Compound	Case	Theory	Remark	out-of-plane electric field in the film (negative when opposite to the polarization) [MV/cm]
shorted metal-ferroelectric-metal structure of Pca2_1 Hf0.5Zr0.5O2(001) with W(110) as top and bottom electrodes	8 cation planes thick, ordered alloy, at +1% biaxial strain, bcc W strained to fit the film, abrupt single-domain model, polarization counted from cubic fluorite	r²SCAN+rVV10	not checked against measurements	1.7
shorted metal-ferroelectric-metal structure of Pca2_1 Hf0.5Zr0.5O2(111) with Ru(0001) as top and bottom electrodes	6 cation planes thick, ordered alloy, hcp Ru strained to fit the film, abrupt single-domain model, polarization counted from cubic fluorite, with La in place of all the outermost cations and 1/2 O removed for each outermost cation at its top interface, polarized toward the top interface	LDA on r²SCAN+rVV10 geometries	not checked against measurements	2.8